According to rev-vdW-DF2, TiTa4Nb5 (P4/mmm, no. 123) has an average DOS within approximately ±0.2 eV of the Fermi level of 1.649 states/eV per atom. At the HSE06 hybrid DFT level, Sb replacing Pb (SbPb) (site 1 of 3) in Pb6S2Se3Te (P-3m1, no. 164) (1 out of 24) (remark: doubtful: the cells may differ in a second way, such as a distortion that only some of them made, so their differences needn't come from the stated change) shows a calculated largest E_g near the Fermi energy of 0.860 eV. According to DFT (PBEsol), Pb replacing Bi (PbBi) in Ga3Bi (P63/mmc, no. 194) (1 out of 6) has a lattice parameter a of 6.594 Å, a lattice parameter c of 4.623 Å, an average bond length at the dopant site (12 nearest neighbors) of 3.214 Å and an atomic volume change ΔΩ/Ω_0 of -0.357 %. According to DFT (PBEsol), BaLaSb (I4/mmm, no. 139) (remark: doubtful: it relaxed to a cell whose proportions differ from the given one's by over 8%) has an average volume per atom of 36.5 Å³/atom.